Simulation summary

HISS run on O vacancy with added 2 H near the interface of amorphous Al2O3 on β-Ga2O3(-201), 1.1 Å into the β-Ga2O3 from interface 1 (remark: one site in one model; the passivant doesn't stay bonded at the defect; includes a wider rearrangement of the stack; not checked against measurements) finished: passivation reaction energy (negative if exothermic) exchanging atoms with H2 molecules (Fermi level at mid-gap of β-Ga2O3) = -2.56 eV
DD-PBE0 run on N on O's site in amorphous InGaZnO4 (cooled at 270 K/ps), at an O site originally bonded to Zn at 1.93 Å, In at 2.06 Å, In at 2.13 Å (remark: a learned potential made the glass; not checked against measurements, and a related check on crystals missed; one site in one model; includes a lasting rearrangement of the glass) finished: transition level below conduction band (+1/-1) = 0.83 eV, transition level above valence band (+1/-1) = 2.60 eV
ωB97X-D3(BJ) run on bimolecular gas-phase exchange NbCl₅ + Si₂H₆ → NbHCl₄ + SiH₃SiH₂Cl finished: Nb-Cl distance (reacting bond in the first reactant) = 2.30 Å, Nb-Cl Mayer bond order (reacting bond in the first reactant) = 1.13, Hirshfeld charge on the Nb in the first reactant = 0.74 e, Si-H distance (reacting bond in the second reactant) = 1.49 Å, Si-H Mayer bond order (reacting bond in the second reactant) = 0.95, Hirshfeld charge on the Si at the reaction site in the second reactant = 0.2 e
r²SCAN-D4//ωB97X-D3(BJ) run on gaseous GeH2(OH)2, name: dihydroxygermane (remark: not checked against measurements) finished: vertical ionization energy = 10.75 eV, adiabatic ionization energy = 10.23 eV